Simulation summary

1. MgCd2STe2 (Cm), Se-on-Te substitution (SeTe) (next to 2 Cd and 2 Mg), substituted fraction x = 1/12: HSE06 (remark: doubtful: it includes the strain energy of another functional's geometry) substitution energy -0.52 eV
2. Nb6CoRh (Pm-3): PBEsol density of states within about 0.4 eV of the Fermi level 0.976 states/eV per atom, shear modulus (Hill average) 90.68 GPa, Young's modulus (Hill average) 238.3 GPa, highest zone-centre vibration of the computed cell 307.5 cm⁻¹, energy of mixing from Nb3Rh and Nb3Co in the Pm-3n structure 3.811 meV/atom, Poisson's ratio (Hill average) 0.314
3. ScAlInGaO6 (R3): HSE06 (remark: doubtful: it includes the strain energy of another functional's geometry) energy of mixing from ScIn2GaO6 and ScAl2GaO6 in the R3 structure -1.265 meV/atom
4. LaY2In (I-4m2): vdW-DF-cx (remark: doubtful: it includes the strain energy of another functional's geometry) energy of formation -0.27 eV per atom
5. Au4InGa2, (10-11) film, about 11 Å thick (on the ordered crystal's own axes): PBEsol density of states within about 0.2 eV of the Fermi level 0.330 states/eV per atom
6. Li5PbNb2O8 (P2), widely separated impurity pair: PBEsol+DMFT largest lasting moment of a d shell in the paramagnet 0.359 μB, largest instantaneous moment of a d shell 1.447 μB
7. Zr3Al2 (P42/mnm), (100) surface, 7.6 Å film: LDA density of states within about 0.2 eV of the Fermi level 1.311 states/eV per atom
8. Pd3AuCu2Sn8 (Pm): PET-MAD-S 1.6 (machine-learned potential) bulk modulus 82 GPa
9. Ti3Rh2NiGaAl2 (Amm2): r²SCAN+rVV10 (remark: doubtful: the average over energy may be far from the value at the Fermi level itself, and can even change the other way) density of states within about 0.4 eV of the Fermi level 0.454 states/eV per atom
10. (010) ZrNb2C3 surface (Immm), 4.5 Å thick film: PET-OMAD-S (machine-learned potential) surface energy 1.68 J/m²
11. TlCuS (P4/nmm): rVV10 bulk modulus 35 GPa
12. MgTi2Mo (P4/mmm): PET-OMAD-S (machine-learned potential) (remark: without LO-TO splitting) top optical phonon 295 cm⁻¹
13. (001) Ba5P4 surface (Cmce), 16.7 Å thick film: LDA calculated smallest direct gap 0.828 eV
14. Cu2HgSiSeTe3 (Cm), Cd-on-Hg substitution (CdHg), substituted fraction x = 1/4: PBEsol substitution energy -0.46 eV
15. (110) LaScGa2 surface (Fm-3m), 5.0 Å thick film: HSE06 calculated band gap 0.00 eV
16. Y2ZnO4 (C2/m), Bi-on-Y substitution (BiY) (site 2 of 2), substituted fraction x = 1/8: WC calculated widest gap near the Fermi level 2.900 eV, calculated gap between filled and empty levels 2.900 eV
17. Hf4SeS (P-6m2), N-on-S substitution (NS), substituted fraction x = 1/4: r2SCAN lattice constant a 3.394 Å, lattice constant c 11.82 Å, mean distance from the doped site to its 6 nearest neighbours 2.454 Å, change in volume per atom -2.287 %
18. titanium monotelluride (P4/nmm): r²SCAN+D3(BJ) density of states within about 0.4 eV of the Fermi level 0.713 states/eV per atom
19. Hf4GaC2Se (P-6m2), neutral Hf vacancy (VHf) (site 1 of 2), 32-atom simulation cell, with respect to the elemental phases: HSE06 (remark: doubtful: it includes the strain energy of another functional's geometry) defect formation energy 4.26 eV
20. Sn2AsTe (P-3m1), neutral Sn-on-As antisite (SnAs) (site 1 of 2), cell size N_atoms = 36: HSE12 density of states within about 0.4 eV of the Fermi level 0.341 states/eV per atom
21. Ir2Pt, thin film exposing the (010) face, roughly 12 Å in thickness, outermost Ir sites occupied by Rh: r2SCAN density of states within about 0.2 eV of the Fermi level 1.113 states/eV per atom
22. TaNbW6 (Cmmm), neutral Ta-on-Nb antisite (TaNb), 32-atom simulation cell, with respect to the elemental phases: PET-OMat-S (machine-learned potential) defect formation energy -0.16 eV
23. Mg2YBiO6 (R3), neutral Y vacancy (VY), 40-atom simulation cell, with respect to the elemental phases: LDA (remark: doubtful: it includes the strain energy of another functional's geometry) defect formation energy 14.57 eV
24. (100) U2SbN2 surface (I4/mmm), 7.6 Å thick film: PBEsol mean distance to the nearest neighbour 2.331 Å, distance between the film's outermost nuclei 5.492 Å, shortest distance between two atoms 2.185 Å
25. (001) SrIrO4 surface (C2/c), 10.2 Å thick film: r2SCAN (remark: doubtful: the gap is so narrow that the bands may be crossed or inverted) calculated smallest direct gap 0.214 eV
26. (110) NbRu2Al surface (P4/mmm), 6.5 Å thick film: r2SCAN calculated band gap 0.00 eV
27. (11-20) SrZn3 surface (R-3m), 8.6 Å thick film: OFR2 (remark: doubtful: it includes the strain energy of another functional's geometry) surface energy 0.86 J/m²
28. TaWS2Te2 (P-6m2), Nb substituting for Ta, 25% Nb: r²SCAN+D3(BJ) (remark: doubtful: the cells may differ in a second way, such as a distortion that only some of them made, so their differences needn't come from the stated change) density of states within about 0.4 eV of the Fermi level 0.532 states/eV per atom
29. Mo2Al (P-3m1), neutral Mo vacancy (VMo), supercell size: 27 atoms, chemical potential limit: Al-rich: LDA (remark: doubtful: it includes the strain energy of another functional's geometry) defect formation energy 2.33 eV
30. (110) Zr2Ru3PdSi3 surface (Amm2), 3.5 Å thick film: HSE06 (remark: doubtful: it includes the strain energy of another functional's geometry) surface energy 2.35 J/m²
31. SnPb5S3Te2Se (Cm): r2SCAN (remark: doubtful) mean electron mass 0.18 electron masses
32. AuGa, thin film exposing the (10-10) face, thickness: approx. 10 Å: LDA work function 4.50 eV